Task: estimate the PBEsol ΔSCF on r2SCAN+rVV10 geometries result for a surface Al atom (bonded to 3 N, and to Br of the adsorbate; 1.8 Å below the adsorbate-free surface's top heavy atom) beside intact adsorbed HBr on F/AlN(0001) at θ = 0.75 F per surface Al (coverage 1.00 per nm²) (remark: its lab check passed, but had no case like this; the slab has an unscreened polarization field; the slab's own field lowers the top's lines by roughly 0.55 eV against the substrate's; at best metastable, as a reacted form is lower; a bond of the surface opens).
Answer: E<sub>B</sub>(Al 2p3/2) − E<sub>B</sub>(substrate Al 2p3/2) 0.27 eV

Task: estimate the HSE06 ΔSCF on r2SCAN+rVV10 geometries result for a surface Al atom (bonded to 3 O, and to F of the adsorbate; 1.7 Å below the adsorbate-free surface's top heavy atom) beside reacted HF (split into F (on Al) and H2O (with OH from the slab, with no bond to the surface)) on hydroxyl-terminated alpha-Al<sub>2</sub>O<sub>3</sub>(0001) with 5.1 terminal and 5.1 bridging OH groups per square nanometer (coverage 0.73 per nm²) (remark: its lab check passed, but had no case like this; other products may be lower).
Answer: E<sub>B</sub>(Al 2p3/2) − E<sub>B</sub>(substrate Al 2p3/2) 0.21 eV